With PBE+D3(BJ), we obtain for a neutral Te-on-Cu antisite defect in ordered Rb0.5Li0.5CuTe [#164] (24-atom cell, chemical potentials of the pure elements) (remark: doubtful: it includes the strain energy of another functional's geometry) a formation energy of 1.14 eV.
With GGA-PBEsol, we obtain for a neutral Pt-on-Te antisite defect in Y2Pt2SiTe [#160] (24-atom cell, chemical potentials of the pure elements) a formation energy of 1.90 eV.
With GGA-PBE, we obtain for a neutral Ta vacancy (3-fold site) in Ta8C5 [#166] (26-atom host supercell, Ta-rich regime) a formation energy of 3.05 eV.
Calculations on a neutral Se vacancy in pyrite-type CdSe2 [#205] (24-atom host supercell, Se-rich regime) with SevenNet-l3i5 (machine-learned potential) yield a formation energy of 0.62 eV.
Calculations on a neutral Sn vacancy (next to 1 Ge, 2 Si and 1 Sn) in ordered Sn0.25Ge0.125Si0.625 [#8] (32-atom cell, chemical potentials of the pure elements) with GGA-PBE yield a formation energy of 1.95 eV.
Calculations on a neutral W vacancy in ordered W0.5Mo0.5Si2 [#65] (36-atom cell, chemical potentials of the pure elements) with GGA-PBE (remark: doubtful: it includes the strain energy of another functional's geometry) yield a formation energy of 3.20 eV.
Calculations on a neutral Ga vacancy (site 1 of 8) in ordered GaSe0.75S0.25 [#156] (48-atom cell, chemical potentials of the pure elements) with r2SCAN+D3(BJ) yield a formation energy of 2.67 eV.
With GGA-PBE, we obtain for a neutral In-on-Ga antisite in InGaO3 [R3c] (40-atom cell, from the pure elements) a formation energy of 0.86 eV.
With GGA-PBE, we obtain for a neutral Ir vacancy in IrCuAl2 [#47] (-3% biaxial (100) strain, 32-atom supercell, elemental reference states) a formation energy of 1.26 eV.
Calculations on neutral Li at an interstitial site in CuAu-I ordered In0.5Ga0.5As (32-atom cell, chemical potentials of the pure elements) with MACE-MPA-0 (machine-learned potential) yield a formation energy of -0.39 eV.
Calculations on a neutral Te-on-In antisite in InBTeF4 [F-43m] (28-atom cell, from the pure elements) with GGA-PBE yield a formation energy of 1.18 eV.
Calculations on a neutral O vacancy (next to 1 Al) in Bi2CoAlO6 [#25] (30-atom cell, chemical potentials of the pure elements) with r2SCAN+rVV10 (remark: not the ground state; doubtful: it includes the strain energy of another functional's geometry) yield a formation energy of 3.75 eV.
With GGA-PBE, we obtain for a neutral Si vacancy (site 1 of 5) in SnSi5C6 [Cm] (36-atom cell, from the pure elements) (remark: doubtful: it includes the strain energy of another functional's geometry) a formation energy of 6.64 eV.
With GGA-PBE, we obtain for a neutral Mg vacancy (site 1 of 2) in Mg3FeB8 [#65] (24-atom cell, chemical potentials of the pure elements) a formation energy of 1.93 eV.
Calculations on a neutral Sc vacancy (site 1 of 3) in YSc3In2N6 [#25] (24-atom cell, chemical potentials of the pure elements) with PET-OMat-S (machine-learned potential) yield a formation energy of 8.34 eV.
Calculations on a neutral Si vacancy (site 1 of 9) in Si3C [#156] (36-atom host supercell, C-rich regime) with r2SCAN meta-GGA yield a formation energy of 0.21 eV.
With GGA-PBE, we obtain for a neutral O vacancy (next to 1 Mg and 3 Zn) in ordered Mg0.5Zn0.5O [#160] (in-plane biaxial strain of +3%, (0001) orientation (pseudocubic {111}), 28-atom simulation cell, elemental phases as reference) a formation energy of 4.31 eV.
With r2SCAN meta-GGA, we obtain for a neutral P interstitial in GaAlPAs [R3m] (28-atom cell, from the pure elements) a formation energy of 3.20 eV.
Calculations on a neutral Br-on-Cl antisite defect in ordered Li3OCl0.5Br0.5 [#123] (40-atom cell, chemical potentials of the pure elements) with r2SCAN meta-GGA yield a formation energy of 0.57 eV.
Calculations on a neutral Ge vacancy (site 2 of 2) in ordered Ge0.3Si0.7 [#5] (40-atom host supercell, Ge-rich regime) with DFT-LDA (remark: doubtful: it includes the strain energy of another functional's geometry) yield a formation energy of 4.03 eV.
Calculations on a neutral Cr vacancy (site 2 of 2) in chromic chloride (CrCl3) [#153] (24-atom host supercell, Cl-rich regime) with rev-vdW-DF2 yield a formation energy of 0.65 eV.
Calculations on a neutral Se-on-W antisite defect in ordered W0.5Mo0.5SeTe [#187] (24-atom cell, chemical potentials of the pure elements) with r2SCAN+rVV10 (remark: doubtful: it includes the strain energy of another functional's geometry) yield a formation energy of 3.75 eV.
With GGA-PBEsol, we obtain for a neutral O vacancy (3-fold site) in ordered Hf0.75Ti0.25O2 [#121] (24-atom cell, chemical potentials of the pure elements) a formation energy of 6.07 eV.
Calculations on a neutral Ni-on-Pt antisite defect in FeCoPtNi [#123] (32-atom cell, chemical potentials of the pure elements) with r2SCAN meta-GGA (remark: doubtful: it includes the strain energy of another functional's geometry) yield a formation energy of 0.38 eV.
With GGA-PBE, we obtain for a neutral Rh-on-Li antisite defect in Li2RhPtGa4 [#166] (32-atom cell, chemical potentials of the pure elements) a formation energy of -0.10 eV.
With GGA-PBEsol, we obtain for a neutral Hf vacancy (site 1 of 2) in Hf2TiVO8 [#1] (36-atom cell, chemical potentials of the pure elements) (remark: doubtful: it relaxed to a cell whose proportions differ from the given one's by over 8%) a formation energy of 8.65 eV.
Calculations on a neutral S vacancy (next to 2 Sn) in SrSnS3 [Pnma] (40-atom cell, from the pure elements) with r2SCAN meta-GGA yield a formation energy of 1.88 eV.
With GGA-PBEsol, we obtain for a neutral Ta vacancy in α-Ta2C [P-3m1] (27-atom cell, C-rich) a formation energy of 4.43 eV.
With PET-OMAD-S (machine-learned potential), we obtain for a neutral Y-on-Zr antisite defect in a sheet of YZrCl2 (36-atom cell, chemical potentials of the pure elements) a formation energy of -0.42 eV.
Calculations on a neutral Cd vacancy in dicadmium stannate (Cd2SnO4) [#55] (28-atom cell, chemical potentials of the pure elements) with r2SCAN meta-GGA (remark: doubtful: it includes the strain energy of another functional's geometry) yield a formation energy of 5.28 eV.
Calculations on a neutral Ta vacancy (site 3 of 3) in Ta2NbN3 [Pmm2] (24-atom cell, from the pure elements) with MACE-MPA-0 (machine-learned potential) yield a formation energy of 2.22 eV.
Calculations on a neutral S vacancy (site 1 of 2) in tantalum disulphide (TaS2) [#166] (24-atom host supercell, S-rich regime) with PBE+D3(BJ) yield a formation energy of 3.38 eV.